Calculated properties

According to optB88-vdW, neutral Va_Si (next to 1 Ge, 1 Si and 2 Sn) in Sn3Ge3Si (Cm) (42 atoms per supercell) (remark: doubtful: a label or description may not fit the structure that was computed) has a N(E) within ~0.4 eV of EF of 0.206 states/eV per atom. According to BEEF-vdW, Ti5TaN6 (C2/m) has a N(E) within ~0.4 eV of EF of 0.460 states/eV per atom. According to DFT (r2SCAN), TaCu2 (P6/mmm) has a N(E) within ~0.4 eV of EF of 0.314 states/eV per atom. At the hybrid DFT (HSE06) level, neutral Va_S in La3N2S (P-3m1) (24 atoms per supercell) shows a N(E) within ~0.4 eV of EF of 0.304 states/eV per atom. According to r²SCAN+SOC, neutral Va_Al in Zr3NiAuCuAl3 (P3) (27 atoms per supercell) has a N(E) within ~0.4 eV of EF of 0.563 states/eV per atom. At the DFT (r2SCAN) level, Hf2CoNi2Si4 (P3m1) shows a N(E) within ~0.4 eV of EF of 0.493 states/eV per atom. According to DFT (r2SCAN), Cu2InSn (Pmc21) has a N(E) within ~0.4 eV of EF of 0.320 states/eV per atom. At the DFT (r2SCAN) level, Sn_Sc in BaScO3 (Pm-3m) (1 of 8 replaced) shows a N(E) within ~0.4 eV of EF of 0.919 states/eV per atom. At the DFT (r2SCAN) level, Pd substituting for Pt (site 4 of 4) in FeCo7Pt8 (C2/m) (1 in 24) shows a N(E) within ~0.4 eV of EF of 0.759 states/eV per atom, a spin polarization ratio near the Fermi energy of -58.24 %, a net μ_spin per cell of 61.06 Bohr magnetons and a largest single-site spin moment (m_max) of 3.287 Bohr magnetons. At the DFT-LDA level, neutral N_i in ordered Sr0.25Ca0.75Zn2 (Cm) (36 atoms per supercell) shows a N(E) within ~0.4 eV of EF of 0.497 states/eV per atom. At the mBEEF level, AlB2-type ScZn2 shows a N(E) within ~0.4 eV of EF of 0.624 states/eV per atom. According to DFT (r2SCAN), Zr2TiPdNi3P4 (Pm) has a N(E) within ~0.4 eV of EF of 0.356 states/eV per atom and an energy of mixing ΔE_mix (reference states: Zr3PdNi3P4 and Ti3PdNi3P4, both in space group Pm) of 13.74 meV per atom. At the DFT-LDA level, Nb_Ti (site 1 of 2) in Ti3Rh2NiGaAl2 (Amm2) (x_Nb = 11.1%) shows a N(E) within ~0.4 eV of EF of 0.594 states/eV per atom. At the hybrid DFT (HSE06) level, Ti_Zr in ZrNbCu2Si4 (P4mm) (1 of 4 replaced) shows a N(E) within ~0.4 eV of EF of 0.165 states/eV per atom. At the r²SCAN+rVV10 level, neutral Va_Mn in MnVSe3 (Pm) (30 atoms per supercell) (remark: doubtful: the cells may be in different spin or electronic states, so their differences needn't come from the stated change) shows a N(E) within ~0.4 eV of EF of 0.471 states/eV per atom, a spin polarization ratio near the Fermi energy of 19.10 % and a net μ_spin per cell of 5.741 Bohr magnetons. According to v2-sregTM, Lu_Nb in CuAu-type NbIr (x_Lu = 25%) has a N(E) within ~0.4 eV of EF of 0.886 states/eV per atom.